Relaxed structures from a DFT study of Ti on Zn's site in ZnSe (F-43m)

They can include metastable forms and reference structures, such as a clean host or a free molecule. Learned potentials proposed many of the starting structures, and made any amorphous part.

A periodic cell (Se128TiZn127, charge +2), relaxed in HSE06:
256
Lattice="-11.4021 11.4021 11.4021 11.4021 -11.4021 11.4021 11.4021 11.4021 -11.4021" pbc="T T T"
Se 9.978 9.975 -9.973
Zn 11.404 8.549 -8.551
Zn 8.551 11.402 -8.551
Zn 11.396 5.706 -5.7
Zn 8.547 8.548 -5.714
Se 9.978 4.279 -4.272
Se 15.674 4.279 -4.272
Se 7.127 7.123 -4.28
Se 12.824 7.129 -4.273
Se 9.978 9.975 -4.287
Se 7.124 12.829 -4.287
Se 4.278 15.675 -4.273
Zn 8.545 5.695 -2.856
Zn 5.681 8.532 -2.879
Zn 11.397 8.556 -2.865
Zn 8.551 11.402 -2.895
Zn 5.705 14.248 -2.865
Zn 11.396 2.852 -2.845
Zn 17.082 2.871 -2.822
Zn 14.245 5.708 -2.843
Zn 2.857 17.096 -2.843
Se 4.272 1.427 -1.428
Se 15.674 1.424 -1.421
Se 7.127 4.271 -1.428
Se 12.824 4.279 -1.422
Se 4.272 7.123 -1.429
Se 9.981 7.133 -1.419
Se 7.126 9.977 -1.449
Se 12.82 9.972 -1.419
Se 4.282 12.832 -1.419
Se 1.427 15.675 -1.422
Se 7.121 15.671 -1.418
Zn 8.474 8.486 -0.065
Zn 5.635 11.324 -0.065
Zn 0.003 -0.004 0.013
Zn 11.404 0.001 -0.002
Zn 17.099 0.004 0.013
Zn 2.845 2.845 -0.001
Zn 8.547 2.838 -0.004
Zn 14.247 2.852 0.006
Zn 5.68 5.672 -0.02
Zn 11.397 5.686 0.005
Zn 2.821 8.532 -0.02
Zn 2.835 14.248 0.005
Zn 0.001 17.098 0.006
Se 4.274 -1.423 1.425
Se 9.978 -1.422 1.424
Se 15.677 -1.426 1.428
Se 1.425 1.426 1.428
Se 7.124 1.422 1.424
Se 12.827 1.423 1.425
Se 18.526 1.427 1.429
Se -1.425 4.277 1.428
Se 4.272 4.272 1.427
Se 9.978 4.264 1.424
Se 15.674 4.279 1.424
Se 1.42 7.123 1.427
Se 7.126 7.102 1.426
Se 12.82 7.133 1.421
Se 4.251 9.977 1.426
Se 1.413 12.829 1.424
Se 4.282 15.671 1.421
Se 1.428 18.525 1.424
Se 9.942 10.011 1.459
Se 7.16 12.792 1.46
Zn 11.405 -2.838 2.847
Zn 5.697 2.838 2.847
Zn 0.002 2.853 2.85
Zn 2.844 5.696 2.845
Zn -0.014 8.548 2.847
Zn 5.635 8.486 2.773
Ti 8.552 11.402 2.85
Zn 5.697 -2.838 2.855
Zn 2.85 0 2.851
Zn 8.551 0 2.851
Zn 14.252 0 2.851
Zn 11.405 2.838 2.855
Zn 17.1 2.853 2.851
Zn -2.851 5.701 2.851
Zn 8.551 5.656 2.851
Zn 14.258 5.696 2.857
Zn 11.466 8.487 2.928
Zn -2.851 11.402 2.851
Zn 2.805 11.402 2.851
Zn -0.014 14.257 2.855
Zn 5.635 14.318 2.929
Zn -2.851 17.103 2.851
Zn 2.844 17.109 2.857
Se 7.161 10.013 4.24
Se 9.941 12.793 4.242
Se 4.272 -4.271 4.274
Se 9.978 -4.264 4.277
Se 15.674 -4.279 4.277
Se 1.425 -1.426 4.274
Se 7.124 -1.422 4.278
Se 12.827 -1.423 4.277
Se 18.526 -1.427 4.272
Se -1.424 1.427 4.273
Se 4.274 1.423 4.277
Se 9.978 1.422 4.278
Se 15.677 1.426 4.274
Se 1.428 4.279 4.277
Se 7.124 4.264 4.277
Se 12.83 4.272 4.274
Se -1.428 7.126 4.277
Se 4.282 7.133 4.281
Se 9.976 7.103 4.276
Se -4.273 9.975 4.278
Se 1.413 9.975 4.277
Se -1.429 12.829 4.278
Se 4.251 12.827 4.276
Se -4.274 15.679 4.277
Se 1.42 15.681 4.274
Se -1.425 18.528 4.273
Zn 5.68 -5.672 5.721
Zn 11.397 -5.686 5.696
Zn 14.247 -2.852 5.696
Zn 2.845 -2.845 5.703
Zn 8.547 -2.838 5.705
Zn 0.003 0.004 5.688
Zn 5.698 0.001 5.704
Zn 11.404 -0.001 5.704
Zn 17.099 -0.004 5.688
Zn 8.555 2.838 5.705
Zn 14.257 2.845 5.703
Zn -2.847 2.854 5.688
Zn 2.855 2.852 5.696
Zn -5.696 5.696 5.703
Zn 0.001 5.706 5.696
Zn 5.705 5.686 5.696
Zn 11.422 5.672 5.721
Zn -2.85 8.549 5.704
Zn 2.835 8.556 5.696
Zn -5.689 11.398 5.705
Zn -0.014 11.406 5.705
Zn -2.852 14.255 5.704
Zn 2.821 14.273 5.721
Zn 8.629 8.487 5.766
Zn 11.466 11.325 5.766
Zn 5.635 11.48 5.767
Zn 8.473 14.318 5.767
Se 7.127 -4.271 7.13
Se 12.824 -4.279 7.124
Se 4.272 -1.427 7.13
Se 9.977 -1.423 7.127
Se 15.674 -1.424 7.122
Se 1.428 1.424 7.122
Se 7.125 1.423 7.127
Se 12.83 1.427 7.13
Se -1.427 4.279 7.122
Se 4.278 4.279 7.124
Se 9.975 4.272 7.13
Se -4.278 7.123 7.13
Se 1.427 7.129 7.124
Se 7.121 7.133 7.12
Se 12.83 7.123 7.13
Se -7.123 9.978 7.13
Se -1.428 9.976 7.127
Se 4.282 9.972 7.12
Se -4.274 12.828 7.127
Se 1.42 12.826 7.13
Se 9.976 9.977 7.15
Se 7.126 12.827 7.151
Zn 14.245 -5.708 8.544
Zn 11.396 -2.852 8.547
Zn 2.855 0.006 8.546
Zn 14.246 -0.006 8.546
Zn 0.019 2.87 8.523
Zn 5.706 2.852 8.547
Zn -2.845 5.706 8.546
Zn 2.857 5.708 8.545
Zn 0.001 8.557 8.547
Zn -5.703 14.247 8.547
Zn 11.397 -8.556 8.567
Zn 8.545 -5.695 8.557
Zn 5.699 -2.845 8.557
Zn 8.551 0 8.552
Zn 11.403 2.845 8.557
Zn 8.557 5.696 8.557
Zn 11.421 8.532 8.58
Zn -5.696 8.55 8.557
Zn 5.705 8.556 8.567
Zn -8.547 11.396 8.557
Zn -2.851 11.402 8.552
Zn 2.844 11.408 8.557
Zn 8.551 11.402 8.597
Se 9.978 -9.975 9.989
Se 7.127 -7.123 9.981
Se 12.824 -7.129 9.974
Se 4.272 -4.273 9.98
Se 9.978 -4.279 9.974
Se 7.128 -1.426 9.976
Se 12.822 -1.424 9.974
Se -1.426 1.425 9.953
Se 4.279 1.424 9.974
Se 9.974 1.426 9.976
Se 1.428 4.279 9.973
Se 7.124 4.279 9.974
Se -7.124 7.123 9.98
Se -1.427 7.131 9.974
Se 4.278 7.129 9.974
Se 9.975 7.123 9.981
Se -9.974 9.978 9.981
Se -4.277 9.979 9.976
Se 1.428 9.975 9.974
Se 7.124 9.975 9.989
Se -1.425 12.825 9.976
Zn 0.064 0.077 11.338
Zn -2.774 2.915 11.338
Zn 8.547 -8.548 11.415
Zn 5.699 -5.696 11.408
Zn 11.396 -5.706 11.401
Zn 8.55 -2.853 11.4
Zn 2.865 -2.846 11.407
Zn 5.713 0.004 11.398
Zn 11.388 -0.004 11.398
Zn 2.878 2.87 11.382
Zn 8.552 2.853 11.4
Zn -5.697 5.716 11.407
Zn 0.019 5.73 11.382
Zn 5.706 5.706 11.401
Zn 8.555 8.548 11.415
Zn -8.547 8.55 11.408
Zn -2.847 8.565 11.398
Zn 2.855 8.557 11.401
Zn -5.704 11.401 11.4
Se 7.128 -4.276 12.827
Se 4.287 -1.427 12.826
Se 9.973 -1.427 12.826
Se 1.449 1.425 12.828
Se 7.129 1.427 12.826
Se -1.426 4.3 12.828
Se 4.28 4.279 12.829
Se 9.974 4.277 12.827
Se -4.278 7.138 12.826
Se 1.428 7.131 12.829
Se 7.125 7.126 12.83
Zn 0.064 2.915 14.176
Zn 5.713 2.854 14.249
Zn 2.855 5.706 14.247
Zn 5.713 -2.854 14.257
Zn 2.894 0 14.253
Zn -2.851 5.746 14.253
Zn 5.698 8.549 14.252
Se 7.125 -7.126 15.676
Se 4.28 -4.279 15.677
Se 1.449 -1.425 15.678
Se 4.287 1.427 15.68
Se -4.276 4.3 15.678
Se 1.418 4.269 15.682
Zn 2.879 -2.871 17.123
Zn 2.865 2.846 17.098
Zn 5.699 5.696 17.098
Se 1.418 1.43 18.522
Se -1.421 4.27 18.522
Se 4.272 4.273 18.526

A periodic cell (Se128TiZn127, charge +1, net moment 1 μB), relaxed in HSE06:
256
Lattice="-11.4021 11.4021 11.4021 11.4021 -11.4021 11.4021 11.4021 11.4021 -11.4021" pbc="T T T"
Se 9.973 9.972 -9.938
Zn 11.438 8.51 -8.504
Zn 8.511 11.438 -8.504
Se 9.974 7.121 -7.117
Se 7.122 9.973 -7.117
Zn 5.704 5.704 -5.704
Zn 11.406 5.693 -5.691
Zn 8.552 8.552 -5.687
Zn 5.693 11.407 -5.691
Se 4.277 4.277 -4.278
Se 9.975 4.274 -4.273
Se 15.679 4.274 -4.275
Se 7.125 7.126 -4.273
Se 12.827 7.123 -4.269
Se 4.274 9.975 -4.273
Se 9.976 9.976 -4.267
Se 7.123 12.827 -4.269
Se 4.274 15.679 -4.275
Zn 5.712 2.859 -2.86
Zn 2.859 5.712 -2.86
Zn 11.403 2.849 -2.85
Zn 8.553 5.701 -2.849
Zn 14.254 5.696 -2.846
Zn 11.404 8.549 -2.842
Zn 5.701 8.553 -2.849
Zn 2.849 11.403 -2.85
Zn 8.548 11.404 -2.842
Zn 5.696 14.254 -2.846
Se 4.282 1.424 -1.425
Se 9.977 1.424 -1.426
Se 15.674 1.425 -1.427
Se 1.424 4.283 -1.425
Se 7.126 4.275 -1.424
Se 12.827 4.274 -1.425
Se 4.275 7.126 -1.424
Se 9.976 7.124 -1.423
Se 1.424 9.977 -1.426
Se 7.124 9.976 -1.423
Se 4.274 12.827 -1.425
Se 1.425 15.674 -1.427
Ti 0 0 0
Zn 5.719 0 0
Zn 11.402 0 0
Zn 17.084 0 0
Zn 2.881 2.882 -0.032
Zn 8.556 2.85 -0.002
Zn 14.248 2.85 0.002
Zn 0 5.719 0
Zn 5.701 5.702 -0.003
Zn 11.402 5.699 0
Zn 8.549 8.549 0
Zn 2.85 8.556 -0.002
Zn 0 11.402 0
Zn 5.699 11.402 0
Zn 2.85 14.248 0.002
Zn 0 17.084 0
Se 4.282 -1.425 1.425
Se 9.977 -1.425 1.425
Se 15.674 -1.425 1.426
Se 7.129 1.425 1.426
Se 12.827 1.424 1.425
Se 18.521 1.424 1.425
Se -1.425 4.283 1.425
Se 4.271 4.272 1.431
Se 9.977 4.274 1.424
Se 15.678 4.275 1.423
Se 1.425 7.129 1.426
Se 7.123 7.123 1.425
Se 12.828 7.124 1.423
Se -1.425 9.977 1.425
Se 4.274 9.977 1.424
Se 9.975 9.975 1.422
Se 1.424 12.827 1.425
Se 7.124 12.828 1.423
Se -1.425 15.674 1.426
Se 4.275 15.677 1.423
Se 1.424 18.521 1.425
Se 1.429 1.43 1.464
Zn 11.403 -2.849 2.849
Zn 11.401 2.849 2.849
Zn 8.549 5.696 2.845
Zn 14.251 5.701 2.849
Zn 5.696 8.55 2.845
Zn 11.4 8.549 2.842
Zn -2.849 11.403 2.849
Zn 2.849 11.401 2.849
Zn 8.549 11.4 2.842
Zn 5.701 14.25 2.849
Zn 5.712 -2.86 2.859
Zn 17.095 -2.847 2.852
Zn 2.891 -0.036 2.898
Zn 8.556 -0.002 2.853
Zn 14.247 0.002 2.853
Zn 5.708 2.846 2.852
Zn -0.036 2.891 2.898
Zn 17.092 2.859 2.859
Zn -2.86 5.712 2.859
Zn 2.846 5.708 2.852
Zn -0.002 8.556 2.853
Zn 0.001 14.247 2.853
Zn -2.847 17.095 2.852
Zn 2.859 17.091 2.859
Se 4.277 -4.277 4.278
Se 9.975 -4.274 4.273
Se 15.679 -4.275 4.275
Se 1.428 -1.429 4.296
Se 7.127 -1.425 4.277
Se 12.827 -1.426 4.276
Se -1.429 1.428 4.296
Se 4.28 1.428 4.285
Se 9.977 1.425 4.276
Se 15.677 1.424 4.277
Se -4.277 4.277 4.278
Se 1.428 4.28 4.285
Se 7.125 4.274 4.275
Se 12.828 4.274 4.273
Se -1.425 7.127 4.277
Se 4.274 7.125 4.275
Se 9.976 7.123 4.269
Se -4.274 9.975 4.273
Se 1.425 9.977 4.276
Se 7.122 9.976 4.269
Se -1.426 12.827 4.276
Se 4.274 12.828 4.273
Se -4.275 15.679 4.275
Se 1.424 15.677 4.277
Zn 5.704 -5.705 5.704
Zn 2.862 -2.863 5.721
Zn 8.554 -2.851 5.702
Zn 14.253 -2.848 5.699
Zn 0 0 5.726
Zn 5.708 -0.005 5.711
Zn 11.402 0 5.701
Zn 2.849 2.849 5.715
Zn 8.551 2.848 5.699
Zn -2.863 2.862 5.721
Zn 14.25 2.851 5.702
Zn -5.705 5.704 5.704
Zn -0.005 5.709 5.711
Zn 5.697 5.697 5.698
Zn 11.397 5.693 5.69
Zn 8.539 8.539 5.681
Zn -2.851 8.554 5.702
Zn 2.848 8.551 5.7
Zn 0 11.402 5.701
Zn 5.693 11.397 5.691
Zn 2.851 14.25 5.702
Zn -2.848 14.253 5.7
Se 7.127 -4.277 7.127
Se 12.827 -4.275 7.125
Se 4.279 -1.426 7.133
Se 9.976 -1.425 7.126
Se 1.426 1.426 7.135
Se 7.128 1.426 7.129
Se 12.827 1.425 7.126
Se -1.426 4.279 7.133
Se 4.276 4.276 7.129
Se 9.977 4.275 7.125
Se -4.277 7.127 7.127
Se 1.426 7.128 7.129
Se 7.125 7.125 7.124
Se 12.83 7.121 7.117
Se -1.425 9.977 7.126
Se 4.275 9.977 7.125
Se 9.973 9.973 7.106
Se -4.276 12.827 7.125
Se 1.424 12.827 7.126
Se 7.122 12.83 7.117
Zn 11.404 -2.846 8.549
Zn 11.4 2.845 8.549
Zn 8.542 5.689 8.543
Zn 5.689 8.542 8.543
Zn 11.366 8.511 8.504
Zn -2.846 11.404 8.549
Zn 2.845 11.4 8.549
Zn 8.511 11.366 8.504
Zn 8.555 -5.694 8.55
Zn 5.705 -2.853 8.557
Zn 2.853 -0.002 8.56
Zn 8.553 -0.001 8.552
Zn 5.7 2.848 8.553
Zn -0.002 2.853 8.56
Zn -2.853 5.705 8.557
Zn 2.848 5.7 8.553
Zn 14.248 5.693 8.55
Zn -5.694 8.555 8.55
Zn -0.001 8.553 8.553
Zn 5.693 14.248 8.55
Se 7.13 -7.131 9.971
Se 4.279 -4.279 9.977
Se 9.977 -4.273 9.976
Se 1.426 -1.427 9.98
Se 7.128 -1.425 9.977
Se -1.427 1.426 9.98
Se 4.277 1.426 9.979
Se 9.977 1.425 9.976
Se -4.279 4.279 9.977
Se 1.426 4.277 9.979
Se 7.126 4.275 9.978
Se -7.131 7.13 9.971
Se -1.425 7.128 9.977
Se 4.275 7.127 9.979
Se 9.977 7.119 9.977
Se -4.273 9.977 9.976
Se 1.424 9.978 9.977
Se 7.119 9.977 9.977
Zn 8.52 -8.521 11.434
Zn 5.7 -5.701 11.405
Zn 2.852 -2.853 11.402
Zn 8.551 -2.846 11.404
Zn 0 0 11.402
Zn 5.703 0 11.402
Zn 8.551 2.846 11.4
Zn -2.853 2.852 11.402
Zn 2.852 2.852 11.402
Zn -5.701 5.7 11.405
Zn 0 5.703 11.402
Zn 5.7 5.7 11.399
Zn -8.521 8.52 11.434
Zn 8.52 8.52 11.37
Zn -2.846 8.551 11.404
Zn 2.846 8.551 11.4
Se 7.126 -4.276 12.825
Se 4.277 -1.426 12.825
Se 1.426 1.426 12.824
Se 7.128 1.425 12.827
Se -1.426 4.277 12.825
Se 4.279 4.279 12.827
Se -4.276 7.127 12.825
Se 1.425 7.128 12.827
Se 7.13 7.13 12.833
Zn 2.853 0.002 14.244
Zn 0.002 2.853 14.244
Zn 5.705 2.852 14.247
Zn 2.852 5.705 14.247
Zn 5.7 -2.849 14.251
Zn -2.849 5.7 14.251
Se 4.276 -4.277 15.675
Se 1.426 -1.426 15.669
Se -1.426 1.426 15.669
Se 4.279 1.425 15.671
Se -4.277 4.276 15.675
Se 1.425 4.279 15.671
Zn 2.849 -2.85 17.089
Zn 0 0 17.078
Zn 5.708 0.004 17.093
Zn -2.85 2.849 17.089
Zn 2.862 2.862 17.083
Zn 0.004 5.709 17.093
Se 4.28 -1.429 18.519
Se 1.428 1.428 18.508
Se -1.429 4.28 18.519
Zn 2.891 0.035 19.906
Zn 0.035 2.891 19.906
Se 1.429 -1.43 21.34
Se -1.429 1.429 21.34

A periodic cell (Se128TiZn127, net moment 2 μB), relaxed in HSE06:
256
Lattice="-11.4021 11.4021 11.4021 11.4021 -11.4021 11.4021 11.4021 11.4021 -11.4021" pbc="T T T"
Se 9.915 9.914 -9.915
Zn 11.397 8.524 -8.524
Zn 8.524 11.397 -8.525
Se 9.97 7.107 -7.107
Se 7.107 9.97 -7.107
Zn 5.699 5.7 -5.7
Zn 11.404 5.69 -5.69
Zn 8.548 8.548 -5.695
Zn 5.689 11.404 -5.69
Se 4.275 4.275 -4.275
Se 9.976 4.269 -4.269
Se 15.673 4.279 -4.279
Se 7.123 7.123 -4.271
Se 12.827 7.126 -4.275
Se 4.269 9.976 -4.269
Se 9.976 9.977 -4.277
Se 7.126 12.827 -4.275
Se 4.278 15.673 -4.279
Zn 5.702 2.851 -2.851
Zn 17.096 2.854 -2.854
Zn 2.85 5.702 -2.851
Zn 11.401 8.552 -2.851
Zn 8.552 11.402 -2.851
Zn 2.853 17.097 -2.854
Zn 11.403 2.846 -2.846
Zn 8.552 5.7 -2.849
Zn 14.251 5.702 -2.85
Zn 5.7 8.552 -2.849
Zn 2.846 11.403 -2.846
Zn 5.702 14.251 -2.85
Se 4.276 1.427 -1.427
Se 9.975 1.423 -1.424
Se 15.679 1.425 -1.425
Se 1.426 4.276 -1.427
Se 7.127 4.276 -1.425
Se 12.827 4.275 -1.424
Se 4.276 7.127 -1.425
Se 9.977 7.127 -1.426
Se 1.423 9.976 -1.424
Se 7.127 9.978 -1.426
Se 4.275 12.828 -1.424
Se 1.425 15.679 -1.425
Ti 0 0 -0.001
Zn 5.699 0 0
Zn 11.402 0 0
Zn 17.105 0 0
Zn 2.877 2.877 0.005
Zn 8.551 2.85 0
Zn 14.253 2.85 0
Zn 0 5.699 0
Zn 5.712 5.712 -0.002
Zn 11.402 5.701 0
Zn 2.85 8.551 0
Zn 8.555 8.556 -0.001
Zn 0 11.402 0
Zn 5.701 11.402 0
Zn 2.85 14.253 0
Zn 0 17.105 0
Se 4.276 -1.427 1.426
Se 9.975 -1.424 1.424
Se 15.679 -1.425 1.425
Se 7.125 1.425 1.425
Se 12.828 1.423 1.423
Se 18.528 1.426 1.427
Se -1.427 4.276 1.426
Se 4.295 4.295 1.432
Se 9.976 4.275 1.424
Se 15.677 4.276 1.425
Se 1.425 7.125 1.425
Se 7.133 7.133 1.426
Se 12.826 7.127 1.425
Se -1.424 9.976 1.423
Se 4.275 9.977 1.424
Se 9.978 9.979 1.426
Se 1.423 12.829 1.423
Se 7.127 12.827 1.426
Se -1.425 15.679 1.425
Se 4.276 15.677 1.425
Se 1.426 18.529 1.427
Se 1.487 1.487 1.488
Zn 11.403 -2.846 2.846
Zn 11.401 2.846 2.846
Zn 8.553 5.702 2.85
Zn 14.252 5.7 2.849
Zn 5.702 8.553 2.85
Zn -2.847 11.403 2.846
Zn 2.846 11.401 2.846
Zn 5.7 14.252 2.849
Zn 5.702 -2.851 2.851
Zn 17.097 -2.854 2.854
Zn 2.878 0.005 2.878
Zn 8.55 0 2.85
Zn 14.253 0 2.85
Zn 0.004 2.878 2.878
Zn 5.707 2.854 2.854
Zn 17.102 2.851 2.851
Zn -2.851 5.702 2.85
Zn 2.853 5.708 2.854
Zn 0 8.551 2.85
Zn 11.402 8.552 2.851
Zn 8.552 11.402 2.851
Zn -0.001 14.253 2.85
Zn -2.854 17.097 2.853
Zn 2.85 17.102 2.851
Se 4.275 -4.275 4.275
Se 9.976 -4.269 4.269
Se 15.673 -4.279 4.279
Se 1.426 -1.426 4.276
Se 7.127 -1.425 4.276
Se 12.827 -1.424 4.275
Se -1.427 1.426 4.276
Se 4.295 1.432 4.295
Se 9.976 1.424 4.275
Se 15.677 1.425 4.276
Se -4.275 4.275 4.275
Se 1.431 4.295 4.295
Se 7.13 4.279 4.279
Se 12.828 4.269 4.269
Se -1.425 7.127 4.276
Se 4.278 7.131 4.279
Se 9.977 7.126 4.275
Se -4.269 9.976 4.269
Se 1.424 9.977 4.275
Se 7.126 9.977 4.275
Se -1.425 12.828 4.275
Se 4.269 12.828 4.269
Se -4.279 15.673 4.279
Se 1.425 15.677 4.276
Zn 5.699 -5.7 5.699
Zn 11.404 -5.69 5.69
Zn 2.85 -2.851 5.702
Zn 8.552 -2.849 5.7
Zn 14.251 -2.85 5.702
Zn 0 0 5.699
Zn 5.712 -0.002 5.712
Zn 11.402 0 5.701
Zn 8.553 2.85 5.702
Zn 14.252 2.849 5.7
Zn -2.851 2.851 5.702
Zn 2.853 2.854 5.708
Zn -5.7 5.699 5.699
Zn -0.002 5.712 5.712
Zn 5.702 5.703 5.702
Zn 11.4 5.69 5.69
Zn -2.849 8.552 5.7
Zn 2.85 8.553 5.702
Zn 8.551 8.552 5.7
Zn -5.69 11.404 5.69
Zn 0 11.402 5.701
Zn 5.69 11.401 5.69
Zn -2.85 14.251 5.702
Zn 2.849 14.252 5.7
Se 9.97 -7.107 7.107
Se 7.123 -4.271 7.123
Se 12.827 -4.275 7.126
Se 4.276 -1.425 7.127
Se 9.977 -1.426 7.127
Se 1.425 1.425 7.125
Se 7.133 1.426 7.133
Se 12.826 1.426 7.127
Se -1.425 4.276 7.127
Se 4.278 4.279 7.131
Se 9.977 4.275 7.126
Se -4.272 7.123 7.123
Se 1.426 7.133 7.133
Se 7.127 7.127 7.127
Se 12.834 7.107 7.107
Se -7.107 9.97 7.107
Se -1.426 9.978 7.127
Se 4.275 9.977 7.126
Se 9.975 9.975 7.126
Se -4.275 12.827 7.126
Se 1.425 12.826 7.127
Se 7.107 12.834 7.107
Zn 11.397 -8.524 8.524
Zn 8.548 -5.694 8.548
Zn -5.695 8.548 8.548
Zn 11.407 8.524 8.524
Zn -8.524 11.397 8.524
Zn 8.525 11.407 8.525
Zn 11.402 -2.851 8.552
Zn 5.7 -2.849 8.552
Zn 2.85 0 8.551
Zn 8.555 -0.001 8.556
Zn 5.702 2.85 8.553
Zn 0 2.85 8.551
Zn 11.402 2.851 8.552
Zn -2.849 5.7 8.552
Zn 2.849 5.702 8.553
Zn 8.551 5.7 8.551
Zn -0.001 8.556 8.556
Zn 5.7 8.551 8.551
Zn -2.852 11.402 8.552
Zn 2.851 11.402 8.552
Se 9.914 -9.914 9.915
Se -9.915 9.915 9.914
Se 7.107 -7.107 9.97
Se 4.269 -4.269 9.976
Se 9.977 -4.277 9.977
Se 1.423 -1.424 9.976
Se 7.127 -1.426 9.978
Se -1.424 1.424 9.976
Se 4.275 1.424 9.977
Se 9.978 1.426 9.978
Se -4.269 4.269 9.976
Se 1.424 4.275 9.977
Se 7.126 4.275 9.977
Se -7.107 7.107 9.97
Se -1.426 7.127 9.978
Se 4.275 7.126 9.977
Se 9.975 7.126 9.975
Se -4.277 9.977 9.977
Se 1.426 9.979 9.979
Se 7.126 9.976 9.975
Zn 8.524 -8.524 11.398
Zn 5.69 -5.69 11.404
Zn 8.552 -2.851 11.402
Zn 2.846 -2.846 11.403
Zn 0 0 11.402
Zn 5.701 0 11.402
Zn -2.847 2.846 11.403
Zn 2.846 2.846 11.401
Zn 8.551 2.851 11.402
Zn -5.69 5.69 11.404
Zn 0 5.701 11.402
Zn 5.69 5.69 11.4
Zn -8.525 8.524 11.397
Zn 8.524 8.525 11.407
Zn -2.851 8.552 11.402
Zn 2.851 8.552 11.402
Se 7.126 -4.275 12.827
Se 4.275 -1.424 12.828
Se 1.423 1.424 12.829
Se 7.127 1.425 12.826
Se -1.425 4.275 12.828
Se 4.269 4.269 12.828
Se -4.275 7.126 12.827
Se 1.425 7.127 12.826
Se 7.107 7.107 12.834
Zn 5.702 -2.85 14.251
Zn 2.85 0 14.253
Zn 5.7 2.849 14.252
Zn -0.001 2.85 14.253
Zn -2.85 5.702 14.251
Zn 2.849 5.7 14.252
Se 4.279 -4.279 15.673
Se 1.425 -1.425 15.679
Se -1.426 1.425 15.679
Se 4.276 1.425 15.677
Se -4.279 4.279 15.673
Se 1.425 4.276 15.677
Zn 2.853 -2.854 17.096
Zn 0 0 17.105
Zn -2.854 2.854 17.097
Zn 2.85 2.851 17.102
Se 1.426 1.427 18.528
